| crystal | case | functional | Hirshfeld charge on the Mo atom [e] | Hirshfeld charge on the Cl atom [e] | Hirshfeld charge on the I atom [e] | Hirshfeld spin population on the Mo atom | Hirshfeld spin population on the Cl atom | Hirshfeld spin population on the I atom |
|---|---|---|---|---|---|---|---|---|
| gaseous MoClI⁺ | quartet, cation of: chloroiodomolybdenum | ωB97X-D3(BJ) | 0.80 | 0.00 | 0.20 | 2.93 | 0.09 | -0.01 |